Calculated properties

Q: What does a hydrogen-like model (on r²SCAN's band mass) give for a vacant S site in LaSeS (P21/c, no. 14) (remark: a hydrogen-like estimate)?
A: The distance of the S vacancy's deepest level from a band edge, by HSE06 is 0.03 eV and the defect's donor level by HSE06, below the conduction-band bottom is 0.01 eV.